DFT results

Q: What does rev-vdW-DF2 give for H elimination from adsorbed Si2H6 to adsorbed SiH3SiH2 on Si-terminated PtSi(011) (lattice axes b < a < c) carrying 6.3 Cl/nm² (cell cross-section 1.58 nm^2) (remark: not checked against measurements; the surface itself rearranges)?
A: The energy of reaction with all species adsorbed separately is 0.15 eV.

Task: estimate the ωB97M-V/SMD//B3LYP-D4 result for the Ge(OH)2F-GeH3 + CH3COOOH reaction (aqueous Ge-Ge oxidation, cluster model of Ge) (3 further explicit waters, etchant at 1 mol/L, a second alternative to the lowest path found, multistep oxidation) (remark: this method missed its lab check; probably too high, as this functional overestimates saddles with a long O-O bond; ωB97M-V's barriers for Ge and SiGe are far above those from measured etch rates).
Answer: ΔG‡ at 25 °C (maximum rise in G from the reactants or any prior minimum) 114.8 kJ mol⁻¹